TaNb2C2 in R-3m, (11-20) surface, 9.4 Å film by HSEsol+SOC -> density of states within about 0.2 eV of the Fermi level 0.464 states/eV per atom
SnO2 in P-3m1, sheet, 3 layers by r2SCAN+D3(BJ) -> mean distance to the nearest neighbour 2.094 Å, height between the outermost atoms 11.13 Å, mean spacing of the layers 4.572 Å
hexagonal MnCo3(11-20) slab in P-6m2, d_slab = 4.9 Å by DFT-HSE06 (remark: doubtful: the cells may differ in a second way, such as a distortion that only some of them made, so their differences needn't come from the stated change) -> work function 4.10 eV
tetragonal Ba2CuN2(100) slab in I4/mmm, d_slab = 4.0 Å by DFT-HSE06 -> calculated band gap 0.00 eV
tetragonal MgCuAgI4 in I-4 by DFT-HSE06 -> density 4.594 g/cm³, mean distance to the nearest neighbour 2.693 Å, lattice constant a 6.418 Å, lattice constant c 12.35 Å, mean distance from Cu to its 4 nearest neighbours 2.649 Å, mean distance from Ag to its 4 nearest neighbours 2.863 Å
Mn2AsSb in P-6m2, (11-20) surface, 5.6 Å film by DFT-r2SCAN -> calculated band gap 0.00 eV
tetragonal Ti2WIn in P4/mmm by DFT-HSE06 -> density of states within about 0.4 eV of the Fermi level 0.444 states/eV per atom
monoclinic PdGeSe4 in P2/m, freestanding sheet, 2-layer slab by HSE06+D3(BJ) -> electron affinity 5.38 eV